Simulation summary

At the LAK on r2SCAN geometries level, an In atom (neighbours O at 2.10, 2.11, 2.14, 2.19, 2.24 and 2.34 Å; nearest metal Ga at 2.94 Å; 8.13 Å from the defect) at an O vacancy holding one H (charge 0; as H on metal; the missing O was bonded to 2 Ga and 2 Zn; nearest metals Zn at 1.7 Å, Zn at 2.0 Å, Ga at 2.2 Å, Ga at 2.4 Å and Zn at 3.4 Å) in InGaZnO4 (amorphous) (remark: a learned potential made the glass; this form is never the stable one in HSE06) shows a s-like net spin within the atom's PAW radius of 0.002 electrons, a p-electron spin moment of the atom within its PAW sphere of 0.001 electrons and a spin-up minus spin-down d occupation in the atom's PAW sphere of 0.001 electrons.